DFT results

At the DFT (r2SCAN) level, the wurtzstannite copper cadmium germanium sulfide (010) surface shows a CH₄ adsorption energy ΔE_ads in the molecular state from r2SCAN of -0.10 eV.
At the DFT (r2SCAN) level, the ZnSnBi₂ (110) surface (space group I-42d) shows a CH₄ adsorption energy ΔE_ads in the molecular state from r2SCAN of -0.07 eV.
According to DFT (r2SCAN), the Sr₃AlAs₃ (001) surface (space group Cmce) has a CH₄ adsorption energy ΔE_ads in the molecular state from r2SCAN of -0.16 eV.
According to DFT (r2SCAN), the (100) surface of rock-salt ZrC (space group Fm-3m) has a CH₄ adsorption energy ΔE_ads in the molecular state from r2SCAN of -0.11 eV.
At the DFT (r2SCAN) level, the Ta₃Ni₇ (001) surface (space group P-1) shows a CH₄ adsorption energy ΔE_ads in the molecular state from r2SCAN of -0.33 eV.
According to DFT (r2SCAN), the Ca₂Ni₆P₃ (0001) surface (space group P-62m) has a CH₄ adsorption energy ΔE_ads in the molecular state from r2SCAN of -0.16 eV.
According to DFT (r2SCAN), the Cu₂MnSnTe₄ (001) surface (space group I-42m) has a CH₄ adsorption energy ΔE_ads in the molecular state from r2SCAN of -0.06 eV.
At the DFT (r2SCAN) level, the Dy₂Rh₂In (112) surface (space group Immm) shows a CH₄ adsorption energy ΔE_ads in the molecular state from r2SCAN of -0.25 eV.
According to DFT (r2SCAN), the (110) surface of B2 MnNi (space group Pm-3m) has a CH₄ adsorption energy ΔE_ads in the molecular state from r2SCAN of -0.06 eV.
According to DFT (r2SCAN), the PtGeS (100) surface (space group Pca2₁) has a CH₄ adsorption energy ΔE_ads in the molecular state from r2SCAN of -0.10 eV.
At the DFT (r2SCAN) level, the (110) surface of TaPd (space group P4/nmm) shows a CH₄ adsorption energy ΔE_ads in the molecular state from r2SCAN of -0.13 eV.
According to DFT (r2SCAN), the (110) surface of Sm3Au3Bi4 (space group I-43d) has a CH₄ adsorption energy ΔE_ads in the molecular state from r2SCAN of -0.29 eV.
At the DFT (r2SCAN) level, the AgHg₂GaSe₄ (001) surface (space group I-42m) shows a CH₄ adsorption energy ΔE_ads in the molecular state from r2SCAN of -0.08 eV.
At the DFT (r2SCAN) level, a (001)-oriented surface of TbSe₂ (terbium diselenide) (space group P4/nmm) shows a CH₄ adsorption energy ΔE_ads in the molecular state from r2SCAN of -0.07 eV.
At the DFT (r2SCAN) level, a (10-10)-oriented surface of NbP (niobium monophosphide) (space group P-6m2) shows a CH₄ adsorption energy ΔE_ads in the molecular state from r2SCAN of -0.27 eV.
According to DFT (r2SCAN), the CrB-type HfAl (001) surface has a CH₄ adsorption energy ΔE_ads in the molecular state from r2SCAN of -0.14 eV.
According to DFT (r2SCAN), the ZnAlAsSe (11-20) surface (space group R3m) has a CH₄ adsorption energy ΔE_ads in the molecular state from r2SCAN of -0.09 eV.
According to DFT (r2SCAN), the Sr₄ZrO₆ (11-20) surface (space group R-3c) has a CH₄ adsorption energy ΔE_ads in the molecular state from r2SCAN of -0.20 eV.
According to DFT (r2SCAN), the Hf₂Al₄C₅ (0001) surface (space group R-3m) has a CH₄ adsorption energy ΔE_ads in the molecular state from r2SCAN of -0.06 eV.
According to DFT (r2SCAN), the Ta₃Ni₄ (110) surface (space group I4/mmm) has a CH₄ adsorption energy ΔE_ads in the molecular state from r2SCAN of -0.23 eV.
At the DFT (r2SCAN) level, a (100)-oriented surface of NdSe₂ (neodymium diselenide) (space group P2₁/c) shows a CH₄ adsorption energy ΔE_ads in the molecular state from r2SCAN of -0.11 eV.
According to DFT (r2SCAN), the Heusler Ni₂NbGa (110) surface has a CH₄ adsorption energy ΔE_ads in the molecular state from r2SCAN of -0.30 eV.
According to DFT (r2SCAN), the (11-20) surface of YMgAu (space group P-62m) has a CH₄ adsorption energy ΔE_ads in the molecular state from r2SCAN of -0.13 eV.
According to DFT (r2SCAN), the scandium orthoaluminate perovskite (121) surface has a CH₄ adsorption energy ΔE_ads in the molecular state from r2SCAN of -0.13 eV.